Computed values

AlSeCl (space group C2/m) by r²SCAN + SOC -> hole-band spin splitting 0.00 meV, valence-band spin-splitting coefficient α 0.00 eV Å, conduction-electron spin splitting 0.00 meV, conduction band spin splitting parameter αc 0.00 eV Å
SrZn2P2 (space group I4/mmm) by r²SCAN + SOC -> hole-band spin splitting 0.00 meV, valence-band spin-splitting coefficient α 0.00 eV Å, conduction-electron spin splitting 0.00 meV, conduction band spin splitting parameter αc 0.00 eV Å